When cation-codoped polar orthorhombic HfO2 containing Al (6.25% of cation sites) and W (3.12% of cation sites) (stress-free, one SQS (Hf29Al2WO64), homogeneous switching, polar layers become spacers and spacers become polar) is calculated with DFT (r2SCAN) (remark: the same calculation in r2SCAN+rVV10 missed its lab check; real films switch at far lower fields), the homogeneous-switching coercive field from the path's steepest slope, forward is 12.3 MV/cm and the intrinsic coercive field from the maximum slope of the switching path, backward is 16.1 MV/cm.

When wurtzite AlN with 8.33% Zn and 8.33% Zr on the cation sublattice (uniform switching path through layered-hexagonal, (0001) film, ε_biax = -1%, one quasirandom Al40Zn4Zr4N48 cell) is calculated with DFT-PBEsol (remark: the same calculation in r2SCAN+rVV10 missed its lab check; real films switch at far lower fields), the homogeneous-switching coercive field from the path's steepest slope, forward is 32.2 MV/cm and the intrinsic coercive field from the maximum slope of the switching path, backward is 32.5 MV/cm.

When cation-codoped polar orthorhombic ZrO2 containing La (6.25% of cation sites) and W (3.12% of cation sites) (zero external stress, single Zr29La2WO64 SQS cell, concerted ferroelectric switching by O migration across the cation layers via Pbcm) is calculated with DFT (r2SCAN) (remark: the same calculation in r2SCAN+rVV10 missed its lab check; real films switch at far lower fields), the homogeneous-switching coercive field from the path's steepest slope, forward is 14.4 MV/cm and the intrinsic coercive field from the maximum slope of the switching path, backward is 14.3 MV/cm.

When strontium-doped HfO2 in the polar Pca2_1 phase, Sr on 6.25% of cation sites with compensating V_O on 3.12% of O sites ((001) film, 0% biaxial strain, Hf30Sr2O62 SQS cell, homogeneous polarization switching via Pbcm with O crossing the cation planes) is calculated with DFT-PBEsol (remark: the same calculation in r2SCAN+rVV10 missed its lab check; real films switch at far lower fields), the homogeneous-switching coercive field from the path's steepest slope, forward is 18.5 MV/cm and the intrinsic coercive field from the maximum slope of the switching path, backward is 18.5 MV/cm.

When cation-codoped polar orthorhombic ZrO2 containing Zn (6.25% of cation sites) and Mo (6.25% of cation sites) (zero external stress, single Zr28Zn2Mo2O64 SQS cell, concerted ferroelectric switching by O migration across the cation layers via Pbcm) is calculated with DFT (r2SCAN) (remark: the same calculation in r2SCAN+rVV10 missed its lab check; real films switch at far lower fields), the homogeneous-switching coercive field from the path's steepest slope, forward is 12.9 MV/cm and the intrinsic coercive field from the maximum slope of the switching path, backward is 11.8 MV/cm.

When wurtzite GaN with 12.5% Be and 12.5% Si on the cation sublattice (stress-free, one Ga36Be6Si6N48 SQS, homogeneous ferroelectric reversal along the path through the layered-hexagonal nonpolar reference) is calculated with DFT (LDA) (remark: the same calculation in r2SCAN+rVV10 missed its lab check; real films switch at far lower fields), the homogeneous-switching coercive field from the path's steepest slope, forward is 38.6 MV/cm and the intrinsic coercive field from the maximum slope of the switching path, backward is 38.8 MV/cm.

We ran DFT-PBEsol on wurtzite GaN with 16.7% Ca and 16.7% Zr on the cation sublattice (uniform switching path through layered-hexagonal, (0001) film, ε_biax = -2%, one quasirandom Ga32Ca8Zr8N48 cell) (remark: the same calculation in r2SCAN+rVV10 missed its lab check; real films switch at far lower fields) and found that its homogeneous-switching coercive field from the path's steepest slope, forward is 29.4 MV/cm and its intrinsic coercive field from the maximum slope of the switching path, backward is 33.8 MV/cm.

We ran DFT (r2SCAN) on ZrO2 (orthorhombic, Pca21, polar) with 1.56% of the anions replaced by S (Zr32O63S cell at zero stress, coherent polarization reversal along the Pbcm pathway, O ions moving across the cation planes) (remark: the same calculation in r2SCAN+rVV10 missed its lab check; real films switch at far lower fields) and found that its homogeneous-switching coercive field from the path's steepest slope, forward is 13.2 MV/cm and its intrinsic coercive field from the maximum slope of the switching path, backward is 13.2 MV/cm.

We ran DFT (r2SCAN) on wurtzite ZnO doped with 25% Cd on the cation sites (uniform switching path through layered-hexagonal, (0001) film, ε_biax = +1%, one quasirandom Zn36Cd12O48 cell) (remark: the same calculation in r2SCAN+rVV10 missed its lab check; real films switch at far lower fields) and found that its homogeneous-switching coercive field from the path's steepest slope, forward is 21.7 MV/cm and its intrinsic coercive field from the maximum slope of the switching path, backward is 21.8 MV/cm.

We ran DFT (r2SCAN) on wurtzite AlN with Zn on 16.7% of the cation sites and Si on 16.7% of the cation sites ((0001) film at -2% biaxial strain, one quasi-random Al32Zn8Si8N48 cell, uniform polarization reversal through the layered hexagonal structure) (remark: the same calculation in r2SCAN+rVV10 missed its lab check; real films switch at far lower fields) and found that its homogeneous-switching coercive field from the path's steepest slope, forward is 54.6 MV/cm and its intrinsic coercive field from the maximum slope of the switching path, backward is 56.3 MV/cm.

When barium-doped Hf0.5Zr0.5O2 in the polar Pca2_1 phase, Ba on 3.12% of cation sites with compensating V_O on 1.56% of O sites ((111) film, 0% biaxial strain, Zr16Hf15BaO63 SQS cell, homogeneous polarization switching via Pbcm with O crossing the cation planes) is calculated with DFT (LDA) (remark: the same calculation in r2SCAN+rVV10 missed its lab check; real films switch at far lower fields), the homogeneous-switching coercive field from the path's steepest slope, forward is 18.9 MV/cm and the intrinsic coercive field from the maximum slope of the switching path, backward is 17.6 MV/cm.

We ran DFT (LDA) on polar orthorhombic (Pca21) ZrO2 with Ga on 6.25% of the cation sites and compensating vacancies on 1.56% of the O sites ((001) film at -1% biaxial strain, one quasi-random Zr30Ga2O63 cell, uniform polarization reversal with oxygen crossing the cation planes, through Pbcm) (remark: the same calculation in r2SCAN+rVV10 missed its lab check; real films switch at far lower fields) and found that its homogeneous-switching coercive field from the path's steepest slope, forward is 15.3 MV/cm and its intrinsic coercive field from the maximum slope of the switching path, backward is 12.9 MV/cm.

We ran DFT (r2SCAN) on polar orthorhombic (Pca21) HfO2 with Ce on 12.5% of the cation sites ((111) film, 0% biaxial strain, Hf28Ce4O64 SQS cell, homogeneous polarization switching via the tetragonal phase) (remark: the same calculation in r2SCAN+rVV10 missed its lab check; real films switch at far lower fields) and found that its homogeneous-switching coercive field from the path's steepest slope, forward is 14.8 MV/cm and its intrinsic coercive field from the maximum slope of the switching path, backward is 14.0 MV/cm.

We ran DFT-PBEsol on cation-codoped polar orthorhombic HfO2 containing Ba (6.25% of cation sites) and W (6.25% of cation sites) (cell relaxed to zero stress, single Hf28Ba2W2O64 SQS, all units switched together via the tetragonal structure) (remark: the same calculation in r2SCAN+rVV10 missed its lab check; real films switch at far lower fields) and found that its homogeneous-switching coercive field from the path's steepest slope, forward is 6.1 MV/cm and its intrinsic coercive field from the maximum slope of the switching path, backward is 6.8 MV/cm.

We ran DFT (LDA) on wurtzite Al0.75Sc0.25N with 8.33% Ca and 8.33% Hf on the cation sublattice (stress-free, one Al28Sc12Hf4Ca4N48 SQS, homogeneous ferroelectric reversal along the path through the layered-hexagonal nonpolar reference) (remark: the same calculation in r2SCAN+rVV10 missed its lab check; real films switch at far lower fields) and found that its homogeneous-switching coercive field from the path's steepest slope, forward is 7.0 MV/cm and its intrinsic coercive field from the maximum slope of the switching path, backward is 6.2 MV/cm.

When anion-doped polar o-Hf0.5Zr0.5O2 with 3.12% of the anion sites occupied by N and 1.56% of the O sites vacant as charge compensation (film orientation (111), biaxial strain 0%, one Hf16Zr16O61N2 SQS, switching path: uniform, polar ↔ spacer layer swap) is calculated with DFT-PBEsol (remark: the same calculation in r2SCAN+rVV10 missed its lab check; real films switch at far lower fields), the homogeneous-switching coercive field from the path's steepest slope, forward is 12.5 MV/cm and the intrinsic coercive field from the maximum slope of the switching path, backward is 8.3 MV/cm.